We ran derived from r2SCAN, and from the RPA on the lowest face (on RPBE's orbitals, with r2SCAN's relaxation) on Al2CS in Pmc2_1, No. 26 and found that its Griffith fracture toughness KIc from the RPA surface energy is 0.51 MPa √m.